DFT results

Compound, System, Functional, Remark, "Franck–Condon shift d_FC in charge state 0, from the geometry of charge state -1 [eV]", "Huang–Rhys factor in charge state 0, starting from the geometry of charge state -1", "Effective phonon energy at charge 0, 0/-1 configuration coordinate [meV]", "Franck–Condon shift d_FC in charge state -1, from the geometry of charge state 0 [eV]", "Huang–Rhys factor in charge state -1, starting from the geometry of charge state 0", "Effective phonon energy at charge -1, 0/-1 configuration coordinate [meV]"
beta-Si3N4, "Si-vacancy pair (Si_N–V_N), on the N site with 3 Si neighbours at a mean 1.73 Å and the N site with 3 Si neighbours at a mean 1.74 Å, net spin 0 μB at charge 0 and 1 μB at charge -1, in a metastable form at charge -1", r²SCAN, one charge is never the lowest (negative U); such values missed their lab check, 0.73, 15, 40, 0.73, 15, 40